Calculated properties

Crystal & Space group & System & Method & Remark & Result \\
\hline
Au2ZnSiO4 & P-3m1 & neutral O vacancy (3-fold site), 32-atom cell & r2SCAN+D4 & doubtful & density of states within about 0.4 eV of the Fermi level 0.546 states/eV per atom \\
K4HfZrF12 & C2 & - & SevenNet-l3i5 (machine-learned potential) & - & bulk modulus 40 GPa \\